First-principles data

With LAK, we obtain for Ru₂BiTiO₆ [#146] a density of states within about 0.2 eV of the Fermi energy of 0.723 states/eV per atom.

Calculations on TiWO₄ [#65] ((001)-plane biaxial strain: +0.75%) with revPBE yield a density of states within about 0.2 eV of the Fermi energy of 0.643 states/eV per atom, a strain-induced change in total energy of 1.467 meV/atom and an average of the two in-plane principal stresses (tension taken as positive) of 2.818 GPa.

With DFT-PBE, we obtain for Au₆BSi₂ [#189] a density of states within about 0.2 eV of the Fermi energy of 0.282 states/eV per atom.

Calculations on CrZrN₂ [#187] with MS2 (remark: not the ground state) yield a density of states within about 0.2 eV of the Fermi energy of 0.375 states/eV per atom, a mean magnitude of the group velocity on the Fermi surface of 4.893 10⁵ m/s, a spin polarisation near the Fermi level of 13.61 % and a maximum local spin moment of 2.874 μB.

Calculations on PtGe₃Se₃Te [#123] (uniaxial [110] strain of +2%) with DFT-r2SCAN (remark: doubtful) yield a density of states within about 0.2 eV of the Fermi energy of 0.223 states/eV per atom.

With DFT-PBEsol, we obtain for SnCoCuAg [#216] (at 10 gigapascals) a density of states within about 0.2 eV of the Fermi energy of 0.662 states/eV per atom and a mean magnitude of the group velocity on the Fermi surface of 4.860 10⁵ m/s.

With DFT-PBE, we obtain for D022 titanium trialuminide (at 3 gigapascals) a density of states within about 0.2 eV of the Fermi energy of 0.421 states/eV per atom and a mean magnitude of the group velocity on the Fermi surface of 4.703 10⁵ m/s.

With DFT-PBEsol, we obtain for NiFe₄ [#166] a density of states within about 0.2 eV of the Fermi energy of 1.046 states/eV per atom, a spin polarisation near the Fermi level of -61.80 % and a maximum local spin moment of 2.638 μB.

Calculations on Cu2NiSn [Amm2] (+2% biaxial strain in the (001) plane, other dimensions held) with WC yield a density of states within about 0.2 eV of the Fermi energy of 0.454 states/eV per atom.

Calculations on TaBiSr₂O₆ [#123] with r2SCAN+rVV10 yield a density of states within about 0.2 eV of the Fermi energy of 0.088 states/eV per atom.

With DFT-r2SCAN, we obtain for LiFeP [P4/nmm] a density of states within about 0.2 eV of the Fermi energy of 0.483 states/eV per atom.

With r2SCAN+SOC, we obtain for Zn₂CuIrSc₄ [#166] a density of states within about 0.2 eV of the Fermi energy of 0.484 states/eV per atom.

With DFT-r2SCAN, we obtain for Zr₂CN [#166] ((0001) in-plane biaxial strain of +3%, no out-of-plane cell relaxation) a density of states within about 0.2 eV of the Fermi energy of 0.256 states/eV per atom, a mean magnitude of the group velocity on the Fermi surface of 8.113 10⁵ m/s, a strain-induced change in total energy of 39.65 meV/atom and an average of the two in-plane principal stresses (tension taken as positive) of 15.98 GPa.

With AM05, we obtain for Al₂PtTi [#225] (uniaxial [110] strain of +0.5%) a density of states within about 0.2 eV of the Fermi energy of 0.849 states/eV per atom, a mean magnitude of the group velocity on the Fermi surface of 2.472 10⁵ m/s, a spin polarisation near the Fermi level of 45.87 % and a maximum local spin moment of 1.275 μB.

Calculations on antiperovskite ZnNi₃N with revPBE yield a density of states within about 0.2 eV of the Fermi energy of 0.699 states/eV per atom.

With DFT-r2SCAN, we obtain for AuCoMoTi [#99] ((001)-plane biaxial strain: +1.6%) a density of states within about 0.2 eV of the Fermi energy of 1.000 states/eV per atom and a mean magnitude of the group velocity on the Fermi surface of 2.612 10⁵ m/s.